Calculated properties

1. Al_Cd-doped wurtzite CdS (P63mc, 6.25% of Cd sites, 1.2×10²¹ cm⁻³), ordered array of charge-neutral dopants, undoped lattice constants from r2SCAN+rVV10: r²SCAN (remark: the same calculation in HSE06 missed its lab check) optical effective mass change with SOC relative to the value without SOC (undoped host, rigid bands, equal electron count) 0.0 %
2. heavily silicon-doped GaAlAs2 (P-4m2) with 12.5% gallium-site substitution (1.4×10²¹ cm⁻³), ordered alloy phase, periodic dopants in the neutral charge state, lattice vectors of the r2SCAN-relaxed undoped host: r²SCAN (remark: the same calculation in HSE06 missed its lab check) optical effective mass change with SOC relative to the value without SOC (undoped host, rigid bands, equal electron count) 0.0 %